Crystal  Space group  System  Functional  Remark  Result
Bi1 Te3 Y4(100)  I4/mmm  15.3 Å slab  HSE12s  -  mean density of states in a window of roughly ±0.2 eV centred on E$_{F}$ 0.417 states/eV per atom
Ba1 Be2 N2  I4/mcm  neutral Be$_{\mathrm{i}}$ defect, 30 atoms per supercell  DFT (r2SCAN)  -  maximum host-atom displacement Δr$_{max}$ 0.230 Å
Al1 Hf1 Nb1 O6  P4$_{2}$nm  -  hybrid DFT (HSE06)  -  E$_{form}$ -3.11 eV atom⁻¹
BaCoTe2O8  C2/m  (100) surface, 8.5 Å film  r²SCAN+rVV10  -  surface energy σ 0.50 J/m^2
Cl3 Rb1 Sn1(100)  P2$_{1}$/m  16.5 Å slab  PBEsol+D3  -  ionization potential (IP) 5.69 eV
Fe1 Ru1 Si1  Cmcm  Co$_{\mathrm{Fe}}$ defect, 12.5% Co substitution  hybrid DFT (HSE06)  doubtful: the cell isn't fully relaxed  mean density of states in a window of roughly ±0.4 eV centred on E$_{F}$ 0.231 states/eV per atom; electron spin polarization in an energy window around E$_{F}$ 5.91 %; net spin magnetization integrated over the cell 24.61 Bohr magnetons; maximum site-projected spin moment 3.149 Bohr magnetons
Al1 Pd5 Zn4(101)  P4/mmm  9.0 Å slab  hybrid DFT (HSE06)  -  mean density of states in a window of roughly ±0.2 eV centred on E$_{F}$ 0.317 states/eV per atom
Au1 C3 V4  P6$_{3}$/mmc  Ni$_{\mathrm{Au}}$ defect, 12.5% Ni substitution  DFT (PBEsol)  -  mean density of states in a window of roughly ±0.4 eV centred on E$_{F}$ 0.567 states/eV per atom